First-principles data

Calculations on LuNiSb (F-43m) (on the lattice of ScNiSb) with rSCAN yield a maximum local spin moment of 0.000 Bohr magnetons.
Calculations on potassium vanadium trifluoride (#221) (using the KMgF3 cell parameters) with PBEsol (remark: doubtful) yield a maximum local spin moment of 2.639 Bohr magnetons.
With PBEsol, we obtain for ScNiSb (F-43m) (on the lattice of LuNiSb) a maximum local spin moment of 0.000 Bohr magnetons.
Calculations on TiCoAs (#216) (using the TiCoSb cell parameters) with LDA yield a maximum local spin moment of 0.000 Bohr magnetons.